{"formula": "Zn diffusion in fcc Ir (bulk)", "xc": "r²SCAN", "remark": "this method missed its lab check", "overall diffusion activation energy (migration plus any defect formation) [eV]": 4.11}